DFT results

| Formula | Space group | System | Theory | net magnetic moment μ [μB/atom] |
|---|---|---|---|---|
| Cr2FeCoO6 | R3 | - | PBE0 | 1.10 |
| Na2RuO3 | C2/m | - | DFT-LDA | 0.18 |
| AgFeO2 | R-3m | +3% uniaxial strain along [1-100] | WC | 0.25 |
| nickel oxide | - | two-dimensional crystal, -1.2% in-plane uniaxial strain perpendicular to the shortest lattice vector | WC | 0.51 |